First-principles data

We ran HSE06 on r2SCAN geometries on a Zn atom (neighbours O at 1.87, 1.95 and 2.19 Å; H at 1.69 Å; nearest metal Ga at 2.91 Å; 1.69 Å from the defect) at an O vacancy holding one H (charge -1; as H on metal; the missing O was bonded to 1 Ga and 3 Zn; nearest metals Zn at 2.0 Å, Ga at 2.2 Å, Zn at 2.5 Å, Zn at 2.5 Å and Zn at 2.7 Å) in amorphous InGaZnO4 of low density (5.53 g/cm³) (remark: such values missed their lab check; a learned potential made the glass; it may ionize in a larger cell; metals trap two of the electrons, and in HSE06 such forms are almost never as stable as charge +1) and found that its C_Q(⁶⁷Zn) is 23.8 MHz and its η_Q is 0.61.